Q: What does rVV10 give for neutral Pt on the Sn site (Pt_{Sn}) (site 1 of 2) in PtSe10Sn4 (P-3m1, no. 164) (45-atom cell)?
A: The density of states within about 0.4 eV of the Fermi level is 0.182 states/eV per atom.